First-principles data

Q: What does r²SCAN+rVV10 give for PtHfS$_{4}$ [#10] (biaxially strained by -1.2% in the (100) plane)?
A: The volume is 20 Å³ per atom.

Q: What does PBEsol give for LaCsCl$_{4}$ [#166] (at 1.5 GPa)?
A: The volume is 31 Å³ per atom.

Q: What does PBE give for lead titanium oxide [#38] (+1.5% (001) biaxial strain, out-of-plane dimension fixed)?
A: The mean distance to the nearest neighbour is 1.985 Å, the shortest distance from Pb to its first shell of neighbours is 2.408 Å and the longest distance from Pb to its first shell of neighbours is 2.640 Å.

Q: What does PBE give for sodium hexafluoroarsenate(V) [#148] (remark: doubtful)?
A: The volume is 15 Å³ per atom.

Task: estimate the PBE result for Hf$_{3}$Ge$_{3}$N$_{8}$ [#146].
Answer: lattice constant a 10.14 Å, lattice constant c 6.451 Å, density 7.505 g/cm³ and mean distance to the nearest neighbour 1.911 Å

Task: estimate the PET-OMAD-S (machine-learned potential) result for Al$_{2}$AsP [#216] (remark: without LO-TO splitting).
Answer: highest zone-center phonon 410 cm⁻¹

Q: What does SevenNet-0 (machine-learned potential) give for Pt7PdGeSi7 [Pm] (remark: without LO-TO splitting)?
A: The highest zone-center phonon is 353 cm⁻¹.

Q: What does PBEsol give for Au3Ag2In2Sn3 [C2/m]?
A: The density of states within about 0.2 eV of the Fermi level is 0.365 states/eV per atom.

Q: What does PBEsol give for AlB2-type niobium diboride [#191]?
A: The formation energy is -0.8 eV per atom.
Experiment gives it a formation enthalpy of -59 kcal/mol (298 K).

Task: estimate the LDA result for MgFeO2 [Pmmm] (-0.5% biaxial strain in the (001) plane).
Answer: volume 9 Å³ per atom

Q: What does r2SCAN give for Zn$_{4}$TeSe$_{3}$ [#215]?
A: The shear modulus (Hill average) is 29.24 GPa, the Young's modulus (Hill average) is 75.61 GPa, the elastic constant C11 is 85.47 GPa, the elastic constant C12 is 48.57 GPa and the elastic constant C44 is 39.81 GPa.

Task: estimate the PBEsol result for a sheet of HfZrSe3Te (+0.5% biaxial strain in its plane).
Answer: mean distance to the nearest neighbour 2.691 Å, height between the outermost atoms 3.398 Å, shortest distance from Hf to its first shell of neighbours 2.635 Å and longest distance from Hf to its first shell of neighbours 2.888 Å

Task: estimate the PBEsol result for ZnO [P42/mmc].
Answer: density 5.672 g/cm³, mean distance to the nearest neighbour 2.004 Å, lattice constant a 2.982 Å, lattice constant c 5.357 Å and mean distance from the Zn site to its 4 nearest neighbours 2.004 Å
Measurements on ZnO (P63mc) find a density of 5.606 g/cm³ (bulk).

Q: What does PBEsol give for B$_{3}$ScAl$_{2}$N$_{6}$ [#157]?
A: The volume is 9 Å³ per atom.

Q: What does PBEsol give for PtSi$_{2}$C$_{2}$Sn [#156]?
A: The volume is 14 Å³ per atom.

Q: What does PBE0@PBE give for SnGe$_{7}$O$_{8}$ [#8]?
A: The computed smallest direct gap is 2.838 eV.